Within r²SCAN, CaLa2Ni6 (P6/mmm) is found to have a density of states at the Fermi energy of 0.37 per eV per atom.

Within HSE06, MnNa6F8 (Fm-3m, cubic) is found to have a theoretical Eg of 4.85 eV.

Within r²SCAN, Cr2YbSi2 (I4/mmm, tetragonal) is found to have an ωp of 3.07 eV, a root-mean-square Fermi velocity of 2.36 ×10⁵ m/s, a figure of merit ρ0λ of 17.4 ×10⁻¹⁶ Ω m², a lowest Drude plasma frequency of 2.40 eV, a maximum plasma frequency of 3.36 eV and a ρλ along the most favorable axis of 14.6 ×10⁻¹⁶ Ω m².

Al2CaSi2 (P-3m1, trigonal) was studied in r²SCAN, where its shear modulus equals 47.0 GPa, its elastic modulus (E) equals 114 GPa, its Poisson ratio equals 0.21, its mass density equals 2.37 g/cm³, its bulk modulus B equals 65.6 GPa and its universal anisotropy index (5G_V/GR + KV/KR − 6) equals 0.27.